{"compound": "AuScS2", "space_group": "R3m, no. 160", "system": "197Au Mössbauer parameters", "method": "r2SCAN meta-GGA", "ΔEQ(Au) [mm/s]": -2.37, "Au-site Vzz [×10²¹ V/m²]": -22.4, "quadrupole asymmetry parameter for gold": 0.00}
{"compound": "Ba2AuGa7", "space_group": "P-4m2, no. 115", "system": "197Au Mössbauer parameters", "method": "r2SCAN meta-GGA", "ΔEQ(Au) [mm/s]": -0.96, "Au-site Vzz [×10²¹ V/m²]": -9.05, "quadrupole asymmetry parameter for gold": 0.00}
{"compound": "Cs6AgAu2Br3", "space_group": "C2/m, no. 12", "system": "197Au Mössbauer parameters", "method": "r2SCAN+rVV10", "ΔEQ(Au) [mm/s]": 0.10, "Au-site Vzz [×10²¹ V/m²]": 0.99, "quadrupole asymmetry parameter for gold": 0.02}
{"compound": "AuZn2Ga8", "space_group": "C2/m, no. 12", "system": "197Au Mössbauer parameters", "method": "r2SCAN meta-GGA", "ΔEQ(Au) [mm/s]": 0.43, "Au-site Vzz [×10²¹ V/m²]": 3.66, "quadrupole asymmetry parameter for gold": 0.80}
{"compound": "SrAu6Ga", "space_group": "R-3m", "system": "197Au Mössbauer spectrum", "method": "r2SCAN meta-GGA", "ΔEQ(Au) [mm/s]": -1.78, "Au-site Vzz [×10²¹ V/m²]": -16.1, "quadrupole asymmetry parameter for gold": 0.51}
{"compound": "Co3IrSb12", "space_group": "R-3, no. 148", "system": "193Ir Mössbauer parameters", "method": "r2SCAN meta-GGA", "ΔEQ(Ir) [mm/s]": -0.50, "Ir-site Vzz [×10²¹ V/m²]": -3.26, "quadrupole asymmetry parameter for iridium": 0.00}
{"compound": "Nb2CoAu", "space_group": "P4/mmm, no. 123", "system": "197Au Mössbauer parameters", "method": "r2SCAN meta-GGA", "ΔEQ(Au) [mm/s]": -2.44, "Au-site Vzz [×10²¹ V/m²]": -23.0, "quadrupole asymmetry parameter for gold": 0.00}
{"compound": "Ba4RhAu", "space_group": "P2_1/c, no. 14", "system": "197Au Mössbauer parameters", "method": "r2SCAN meta-GGA", "ΔEQ(Au) [mm/s]": 1.41, "Au-site Vzz [×10²¹ V/m²]": 11.9, "quadrupole asymmetry parameter for gold": 0.87}